DFT results

1. SiH$_2$I$_2$* → SiH$_2$I* + I* on Si-terminated CoSi$_2$(111) with 16.1 Si/nm² preadsorbed, 1.12 nm² of surface per periodic cell: optB88-vdW//rev-vdW-DF2 (remark: not checked against measurements) ΔE$_r$ (each adsorbed species calculated separately) -1.07 eV
2. low-density a-InGaZnO$_4$ model with ρ = 5.53 g·cm⁻³, In atom (with a share of the trapped electrons; neighbours O at 2.06, 2.11 and 2.14 Å; nearest metal In at 2.87 Å; 2.76 Å from the defect) at an O vacancy (charge 0; the missing O was bonded to 3 In and 1 Ga; nearest metals In at 2.2 Å, Ga at 2.2 Å, In at 2.4 Å, In at 2.8 Å and In at 3.0 Å): DFT (r2SCAN) (remark: not checked against measurements; a learned potential made the glass; with the core hole its sign may differ) In 1s XPS binding energy shift (initial-state approximation) referenced to the mean of all In sites in the defect-free film 0.46 eV, change in the atom's initial-state In 1s binding energy on introducing the defect 0.42 eV
3. bare Cu(111), Cl atom (bonded to 3 Cu of the surface) of reacted Si(nPr)Cl3 (split into C3H7Cl2Si (on Cu) and Cl (on Cu)), coverage 1.14 per nm²: r2SCAN+rVV10 (remark: other products may be lower) shortest Cl–Cu bond length to the surface 2.35 Å, d$_{max}$(Cl–Cu_surf) 2.39 Å, height relative to the topmost heavy atom of the surface before adsorption 1.9 Å
4. L12 Al$_3$Sc Σ5 (310)[001] STGB containing Cu substituted for Al, 0.95 solute atoms/nm²: r2SCAN + Landauer transport (remark: this method missed its lab check on pure metals' clean boundaries; may not be converged) solute-induced increase in specific grain boundary resistance 0.030 fΩ m², RA 1.82 fΩ m², mean electron reflectivity 51.3 %, Landauer conductance per unit area 0.2817 ×10¹⁵ S/m²
5. perovskite-phase SrTiO$_3$ with Ba occupying 1 of the Sr sites in 4 formula units, (110) film at -2% biaxial strain, space group Pmm2, pseudocubic axes a ≤ b, single domain at 0 K and fixed strain: r2SCAN+rVV10 with PBEsol's Born charges and ε∞ (remark: this method missed its lab check; functionals disagree over twofold along one direction; functionals disagree on how polar it is; for one orientation of the dopants; the cell is polar, so this may be a frozen ferroelectric's response; its symmetry isn't settled; omits the quantum motion that keeps real SrTiO3 non-polar) static relative permittivity ε$_r$ (lowest principal value) 107, intermediate principal static dielectric constant 112, maximum static dielectric eigenvalue ε$_{max}$ 113
6. wurtzite beryllium oxide in P6$_3$mc, #186, point defect Ge$_{Be}$, defect charge +2, concentration 1e20 cm⁻³, carrier-phonon scattering not included: HSE06 (partly with r2SCAN force constants) + T-matrix and Boltzmann transport (remark: the same calculation in r2SCAN missed its lab check on dopants that give free carriers; the defect's scattering is probably a little low) mean defect-induced phonon scattering rate at 3 THz 5.4 ns⁻¹, mean defect-induced phonon scattering rate at 4 THz 38 ns⁻¹, mean defect-induced phonon scattering rate at 6 THz 360 ns⁻¹, mean defect-induced phonon scattering rate at 8 THz 110 ns⁻¹, mean defect-induced phonon scattering rate at 12 THz 89 ns⁻¹, mean defect-induced phonon scattering rate at 16 THz 160 ns⁻¹
7. the gas-phase ligand exchange RuF5 + SiH2Cl2 → RuHF4 + SiHCl2F: ωB97M-V//ωB97X-D3(BJ) Eckart tunneling correction factor for the highest transition state at 100 °C 1, Eckart tunneling correction factor for the highest transition state at 200 °C 1, Eckart tunneling correction factor for the highest transition state at 300 °C 1, Eckart tunneling correction factor for the highest transition state at 400 °C 1
8. amorphous mixed oxide of indium, gallium and zinc in the atomic proportions 1:1:2, O atom (bonded to 1 In and 3 Zn; 2.74 Å from the defect) at interstitial H (charge +1; as a hydroxyl; nearest metals Zn at 2.5 Å, Zn at 2.6 Å, Zn at 2.6 Å, Zn at 2.9 Å and Zn at 3.0 Å): DFT (r2SCAN) (remark: not checked against measurements; a learned potential made the glass; includes a lasting rearrangement of the glass; without the cell's charged background, about 0.2 eV higher per unit of positive charge; with the core hole its sign may differ) O 1s XPS binding energy shift (initial-state approximation) referenced to the mean of all O sites in the defect-free film -0.22 eV, change in the atom's initial-state O 1s binding energy on introducing the defect 0.15 eV
9. NH$_2$/NH-terminated amorphous Si$_3$N$_4$ (4.3 NH$_2$/nm², 4.3 NH/nm²), tricarbonyl(cycloheptatriene)molybdenum adsorbed on a full inhibitor layer of acetic acid (bound by AcOH + NH2* → C2H3O2* + NH3; 4.3 per nm²), less one molecule per cell,, supercell area 1.16 nm², p$_{gas}$ = 10 Pa: transition-state theory on r2SCAN+rVV10 (remark: not checked against measurements; one patch of a glass that a learned potential made; the slab has a lower form; with estimated vibrations) log10(equilibrium coverage) of the molecularly adsorbed species at 250 °C, as a fraction of sites and with reactions neglected -6.6
10. clean (110) surface of molybdenum, Mo(C6H6)2 adsorbed on a full inhibitor layer of aniline (bound by aniline → C6H6N* + ½ H2; 2.6 per nm²), supercell area 1.54 nm², p$_{gas}$ = 10 Pa: transition-state theory on rev-vdW-DF2//r2SCAN+rVV10 (remark: not checked against measurements; a structure isn't fully relaxed; with estimated vibrations) log10(equilibrium coverage) of the molecularly adsorbed species at 250 °C, as a fraction of sites and with reactions neglected -8.1
11. gaseous MnCl3: PBE0-D3(BJ) shortest Mn-Cl bond in the coordination sphere of the central atom 2.120 Å, longest Mn-Cl bond length, centre to ligand 2.136 Å, intrinsic atomic orbital partial charge on the central manganese 1.35 e, Bader charge of the central Mn atom 1.53 e
12. amorphous mixed oxide of indium, gallium and zinc in the atomic proportions 5:1:3, O atom (neighbours Ga at 1.86 Å (which has 5 O), Zn at 2.01 Å (4 O), In at 2.19 Å (6 O), In at 2.52 Å (6 O); 2.33 Å from the defect) at interstitial H (charge 0; as H on metal; nearest metals Zn at 1.8 Å, In at 2.0 Å, In at 2.7 Å, Zn at 2.9 Å and Zn at 3.6 Å): DFT (r2SCAN) (remark: a learned potential made the glass; the structure isn't a minimum in HSE06; this form is never the stable one in HSE06) ¹⁷O a$_{iso}$ -30.0 MHz, ¹⁷O HFC tensor principal value of least magnitude -13.4 MHz, ¹⁷O hyperfine coupling A$_{yy}$ (intermediate-magnitude principal value) -13.6 MHz, ¹⁷O HFC tensor principal value of greatest magnitude -62.9 MHz
13. an O vacancy near the interface of amorphous Al2O3 on bixbyite In2O3(001), 1.2 Å into the amorphous Al2O3 from interface 1, at a site bonded to 2 Al + 1 In: hybrid DFT (HSE06) (remark: one site in one model; shallow levels aren't counted; a lower structure may be missing) energetically favoured charge state throughout the energy gap of In$_2$O$_3$ in the bixbyite structure 2 e
14. gas-phase dissociation GaMe2(OMe)⁺ → GaMe2 + OCH3⁺ (rearranged): ωB97M-V//ωB97X-D3(BJ) (remark: not checked against measurements) dissociation energy (T = 0 K) 2.39 eV
15. the product complex of the gas-phase silylation MoO2(acac)2 + SiH4 → MoO2(SiH3)(acac) + Hacac, singlet; Hacac: acetylacetone (enol), acac: acetylacetonate: r2SCAN-D4//ωB97X-D3(BJ) (remark: not checked against measurements) enthalpy minus the summed enthalpies of the isolated reactants, all at 298 K 59.1 kJ/mol
16. attack of H$_3$PO$_4$ on Sn(OH)$_3$-OSn(OH)$_2$CH$_3$ (a cluster representing a tin-oxo resist) that breaks the Sn–O bond in water, with 3 extra explicit water molecules and 1 M etchant, route where the new group first attaches to the metal: r2SCAN-D4/SMD//B3LYP-D4 (remark: this method missed its lab check; includes the metal's uptake of water; the metal may hold too few waters; forms with a further bridge, which can be much lower, were left out) G$_{rel}$ of the reactant complex (RC) at 25 °C, with the infinitely separated reactants set to zero -46.7 kJ/mol, ΔG$_{TS1}$ relative to the sum of the isolated reactants (Sn–O bond making, T = 25 °C) -42.7 kJ/mol, Gibbs free energy of the intermediate (bond intact, new non-water ligand on the metal) relative to the separated reactants at 25 °C -98.7 kJ/mol, relative Gibbs energy of the post-reaction complex (25 °C, separated reactants as zero) -47.7 kJ/mol
17. Σ3 (111)[1-10] symmetric tilt grain boundary in diamond-cubic Ge: hybrid DFT (HSE06) (remark: from thin grains and few k-points, so it can be tenths of an eV off) calculated E$_g$ 0.71 eV, highest occupied state energy referenced to the bulk valence-band maximum -0.01 eV, lowest unoccupied level minus the bulk CBM 0.01 eV
18. dissociative electron attachment to gas-phase TaCl$_3$(NH$_2$) producing TaCl$_3$⁻ and NH$_2$: r2SCAN-D4//ωB97X-D3(BJ) (remark: not checked against measurements; a ground state's spin is unsure) thermodynamic threshold energy at 0 K 2.70 eV
19. the gas-phase dissociation ScF3 → ScF2 + F: PBE0-D3(BJ)//ωB97X-D3(BJ) (remark: not checked against measurements) bond dissociation energy (BDE) at 0 K 6.64 eV
20. Si(100)-(2×1):H with one H per dimer atom, reaction Si-H* + Ru(C6H6)(chd) → Si-Ru(C6H6)(chd·H)* (Ru(C6H6)(chd) = (benzene)(1,3-cyclohexadiene)ruthenium), supercell area 1.18 nm², p$_{gas}$ = 10 Pa: transition-state theory on HSE06-D3(BJ)//r2SCAN+rVV10 (remark: r2SCAN+rVV10 missed its lab check on sticking probabilities; a lower path may exist; the product can fall back, so it assumes a further step that takes 1 s; with estimated vibrations) log10 of the net rate per site in s⁻¹ at 150 °C, for this reaction in the absence of competing ones -9.2, log10 of the net rate per site in s⁻¹ at 250 °C, for this reaction in the absence of competing ones -8.6, log10 of the net rate per site in s⁻¹ at 350 °C, for this reaction in the absence of competing ones -9.6, log10 of the net rate per site in s⁻¹ at 450 °C, for this reaction in the absence of competing ones -10.4
21. Y,Nb-codoped polar orthorhombic ZrO$_2$ (Pca2₁) with 6.25% Y and 6.25% Nb on the cation sites, zero stress, single Zr$_{28}$Y$_2$Nb$_2$O$_{64}$ SQS, single domain, axis 1 ∥ long axis, axis 3 ∥ P (fluorite reference): r2SCAN+rVV10 (remark: not checked against measurements) C11 358 GPa, C22 378 GPa, C33 364 GPa, C23 123 GPa, C13 105 GPa, C12 139 GPa
22. Al$_8$Mo$_3$ in C2/m, #12, point defect Mo$_{i}$, beta = 101°: r2SCAN + transition-state theory with r2SCAN vibrations (remark: this method missed its lab check on diffusion in compounds; its lowest form is Mo on Al's site plus Al interstitial; a lower path may exist) log₁₀ of the defect's own diffusivity parallel to a (cm²/s, not multiplied by defect concentration) at 300 °C -11.0
23. zinc blende gallium arsenide, (N$_{As}$–V$_{As}$) defect complex, charge -1, C1 symmetry, local vibrational mode: the highest of 3: DFT (r2SCAN) harm. freq. 471 1/cm, harmonic mode frequency ω (64-site supercell, Brillouin zone sampled at one point) 471 1/cm, harmonic wavenumber after ¹⁴N → ¹⁵N isotopic substitution at the defect N atom 456 1/cm
24. Si0.5Ge0.5(100)-(2×1), with one H on each dimer atom, etch step (*Si)SiH3 + *Ge-H → *Si + *Ge + SiH4(g) (SiH4 leaving, with a neighbour's H; once the site has reacted with 2 H2), at the Si that starts bonded to H at 1.48, H at 1.48, H at 1.49 and Si at 2.35 Å, whose 2.35 Å bond breaks, 1.22 nm² cell: r2SCAN+rVV10 (remark: may include the relief of strain in an etched pit; one random arrangement of the alloy) zero-point correction to the reaction energy (to the separated products) -0.07 eV